First-principles data

bare Mo(110) surface, C atom (in C3H9Si; bonded to 3 H and Si) of reacted SiMe3Cl (split into C3H9Si (on Mo) and Cl (on Mo)), surface concentration Γ = 0.89 nm⁻² | r2SCAN ΔSCF on r2SCAN+rVV10 geometries (remark: its lab check passed, but had no case like this; other products may be lower) | BE(C 1s) relative to the Fermi edge with single-line experimental calibration 283.82 eV
amorphous In-Ga oxide (In:Ga = 1:1), O atom (neighbours Ga at 1.93 Å (which has 4 O), Ga at 1.98 Å (5 O), In at 2.26 Å (5 O), In at 2.39 Å (4 O); 4.22 Å from the defect) at an O vacancy holding one H (charge 0; as H on metal; the missing O was bonded to 2 In and 1 Ga; nearest metals Ga at 1.8 Å, In at 2.3 Å, In at 2.6 Å, In at 3.7 Å and In at 3.7 Å) | DFT (r2SCAN) (remark: a learned potential made the glass; it may ionize in a larger cell; this form is never the stable one in HSE06) | s-projected atomic spin population (PAW sphere) 0.011 electrons | α minus β p-electron population in the atom's PAW sphere 0.047 electrons
bare Ir(111) surface, C atom (bonded to 3 H and O) of intact adsorbed MeOH, surface concentration Γ = 0.98 nm⁻² | PBEsol ΔSCF on r2SCAN+rVV10 geometries (remark: not checked against measurements) | core-level C 1s binding-energy shift (relative to C bonded to 3 H and O in gaseous MeOH, after adding the adsorbate-free surface's work function) -1.01 eV
the gas-phase dissociative ionization e⁻ + IrH(CO)2 → Ir(CO)2 + H⁺ + 2 e⁻ | PBE0-D3(BJ)//ωB97X-D3(BJ) (remark: not checked against measurements; includes a large, rough spin-orbit shift) | thermodynamic threshold energy at 0 K 16.40 eV
zinc blende gallium arsenide, missing Ga atom, charge -1, spin 1, about C3v symmetry, nucleus: As with 3 Ga at 2.43 Å, 3.63 Å from the atom with the most spin | PBEsol on HSE06 geometries (remark: probably depends on the cell's size) | spin-up minus spin-down electron count in the atom's Voronoi cell 0.025 electrons
(0001) face of AlN with three quarters of its outermost aluminum atoms bound to NH2 and the remainder to NH3, C atom (in C5HF6O2, which has no bond to the surface; bonded to 3 F and C; one of 2 alike) of reacted hexafluoroacetylacetone (enol) (split into C5HF6O2 (with no bond to the surface) and H (on N)), surface concentration Γ = 1.00 nm⁻² | r2SCAN ΔSCF on r2SCAN+rVV10 geometries (remark: not checked against measurements; the slab has an unscreened polarization field; other products may be lower) | C 1s photoelectron binding-energy shift ΔE_b measured from the C of a free hexafluoroacetylacetone (Hhfac) molecule that is bonded to 3 F and C at heavy-atom distances of 1.34, 1.34, 1.34 and 1.52 Å -3.25 eV | initial-state part of the C 1s shift (relative to C bonded to 3 F and C in gaseous Hhfac, 1.34, 1.34, 1.34 and 1.52 Å from its heavy neighbours) -2.18 eV | final-state (screening) part of the C 1s shift (relative to C bonded to 3 F and C in gaseous Hhfac, 1.34, 1.34, 1.34 and 1.52 Å from its heavy neighbours) -1.07 eV
dissociative electron attachment to gas-phase MnH(CO) yielding Mn(CO)⁻ + H | CCSD(T)//ωB97X-D3(BJ) (remark: not checked against measurements; spin-contaminated) | thermodynamic threshold energy at 0 K 1.91 eV
gas-phase reaction Ga(NHMe)3 → GaH(NHMe)2 + HN=CH2 | PBE0-D3(BJ) | absolute wavenumber of the transition state's imaginary normal mode 595 cm^-1 | length of the C-H bond being cleaved at the first-order saddle point 1.735 angstrom | length of the Ga-N bond being cleaved at the first-order saddle point 2.065 angstrom | d(Ga-H) of the forming bond in the transition state 1.700 angstrom